First-principles data

SnCd3Ag4 (Pmma), compare: mixture | LDA | LDA equilibrium volume 18.02 Å3/atom | E_f (LDA) -0.039 eV per atom